{"formula": "Ru₂GaP", "sg": "P2₁", "xc": "PBEsol", "remark": "doubtful: the gap is so narrow that the bands may be crossed or inverted", "calculated smallest direct gap [eV]": 0.112}
{"formula": "CrSi2", "sg": "P6422", "case": "-1.5% biaxial strain in the (0001) plane", "xc": "SevenNet-0 (machine-learned potential)", "energy relative to the unstrained cell [meV/atom]": 4.901, "mean in-plane stress, positive in tension [GPa]": -4.667}
{"formula": "GaAlO₃", "sg": "Pmn2₁", "xc": "PBEsol", "remark": "doubtful", "hole mass (harmonic mean over directions) [m_e]": 2.396}
{"formula": "AlB₃N₂P₂", "sg": "P3m1", "xc": "rev-vdW-DF2", "volume [Å³/atom]": 13.8}
{"formula": "B2 NiAl", "xc": "LDA", "density of states within about 0.2 eV of the Fermi level [states/eV per atom]": 0.395, "mean Fermi velocity [10⁵ m/s]": 7.269}
{"formula": "Fe2Se3O9", "sg": "P63/m", "case": "-1.5% uniaxial strain along [0001]", "xc": "r2SCAN", "remark": "not the ground state", "net moment [μB/atom]": 0.71}
{"formula": "CoPt₃Si₄", "sg": "Pm", "xc": "PET-OMat-S (machine-learned potential)", "energy of formation [eV/atom]": -0.64}
{"formula": "BiInGa₂O₆", "sg": "P3̄m1", "xc": "PBEsol", "hole mass (harmonic mean over directions) [m_e]": 2.007}
{"formula": "2H-WSe₂", "case": "+1.5% isotropic strain within the (0001) plane", "xc": "PBE0@PBE", "calculated band gap [eV]": 1.90, "measured": "unstrained WSe2 (P63/mmc): band gap 1.16 eV (single crystal, indirect, photocurrent spectroscopy)"}
{"formula": "Mg₃CuO₄", "sg": "Pm3̄m", "case": "+1% isotropic strain within the (001) plane", "xc": "r2SCAN", "density of states within about 0.2 eV of the Fermi level [states/eV per atom]": 0.172, "energy relative to the unstrained cell [meV/atom]": 1.670, "mean in-plane stress, positive in tension [GPa]": 3.151}
{"formula": "NbAs", "sg": "I4₁md", "case": "-2.4% isotropic strain within the (001) plane", "xc": "PBE", "lowest optical phonon at the zone centre (negative if imaginary) [cm⁻¹]": 145.4}
{"formula": "Ga2SeS", "case": "sheet", "xc": "PET-OMat-S+D3(BJ) (machine-learned potential)", "energy of formation [eV/atom]": -0.57}
{"formula": "Cs₂NaCoF₆", "sg": "Fm3̄m", "xc": "PBE", "remark": "doubtful: the average over energy may be far from the value at the Fermi level itself, and can even change the other way", "density of states within about 0.2 eV of the Fermi level [states/eV per atom]": 0.758}
{"formula": "MgCd₂P₂", "sg": "P3̄m1", "case": "under 6 GPa pressure", "xc": "LDA", "calculated smallest direct gap [eV]": 0.728}
{"formula": "NiO", "case": "freestanding sheet, with the lattice vectors of SnO", "xc": "PBEsol", "remark": "doubtful", "density of states within about 0.4 eV of the Fermi level [states/eV per atom]": 1.052, "highest zone-centre vibration of the computed cell [cm⁻¹]": 561.8, "largest spin moment on one atom [μB]": 0.575}
{"formula": "Nb3WS4Se4", "case": "sheet, +3% uniaxial strain in its plane, at right angles to a shortest lattice vector", "xc": "PET-OMat-S (machine-learned potential)", "energy relative to the unstrained cell [meV/atom]": 6.322, "uniaxial stress, positive in tension [N/m]": 2.091}
{"formula": "InSc3O6", "sg": "Pm", "case": "at 8 GPa", "xc": "r2SCAN", "longest distance from O to its first shell of neighbours [Å]": 2.266, "change in volume [%]": -4.290}
{"formula": "Al₃As₂Sb", "sg": "I4̄m2", "case": "+2% isotropic strain within the (001) plane", "xc": "LDA", "volume [Å³/atom]": 24.7}
{"formula": "CdZnO₂", "sg": "P3m1", "case": "+2.4% isotropic strain within the (0001) plane", "xc": "LAK", "calculated band gap [eV]": 0.63}
{"formula": "cubic KPbCl₃", "xc": "vdW-DF-cx", "mean electron mass [m_e]": 0.25}
{"formula": "CsCl-type CoHf", "xc": "PBE", "remark": "not the ground state", "spin polarisation near the Fermi level [%]": 10.77}
{"formula": "BaSrZr₂O₆", "sg": "P4/mmm", "case": "-1.6% isotropic strain within the (110) plane", "xc": "HSE06@PBE", "calculated band gap [eV]": 4.99}
{"formula": "InGaAlP₃", "sg": "P3m1", "xc": "PBEsol", "lowest optical phonon at the zone centre (negative if imaginary) [cm⁻¹]": 57.28}
{"formula": "Pd₈In₃Bi", "sg": "P6̄m2", "xc": "PBEsol", "density of states within about 0.4 eV of the Fermi level [states/eV per atom]": 0.453}
{"formula": "ZnGa₂S₄", "sg": "Cccm", "xc": "PBEsol", "energy of formation [eV/atom]": -0.47}
{"formula": "Al₄P₂AsSb", "sg": "Cm", "xc": "GFN1-xTB (tight binding)", "volume [Å³/atom]": 22.2}
{"formula": "HfN", "sg": "P63/mmc", "xc": "PBEsol", "remark": "doubtful", "mean Fermi velocity [10⁵ m/s]": 5.330}
{"formula": "TiSiC₂", "sg": "P3m1", "case": "-0.8% strain applied along the [11̄00] axis", "xc": "PBE", "energy relative to the unstrained cell [meV/atom]": 0.674, "uniaxial stress, positive in tension [GPa]": -2.224}
{"formula": "LaAlO3", "sg": "Imma", "case": "-3% biaxial strain in the (001) plane, other dimensions held", "xc": "PBEsol", "mean distance to the nearest neighbour [Å]": 1.978, "shortest distance from La to its first shell of neighbours [Å]": 2.462, "longest distance from La to its first shell of neighbours [Å]": 2.907}
{"formula": "Sr₂AgAuSb₂", "sg": "P6̄m2", "xc": "LDA", "calculated band gap [eV]": 0.00}
{"formula": "Ta₃NbN₄", "sg": "C2/m", "xc": "PBE", "density of states within about 0.4 eV of the Fermi level [states/eV per atom]": 0.165}
{"formula": "CaSe₂", "sg": "I4/mmm", "case": "+3% strain applied along the [001] axis", "xc": "PBEsol+D3", "energy relative to the unstrained cell [meV/atom]": 3.218, "uniaxial stress, positive in tension [GPa]": 1.362}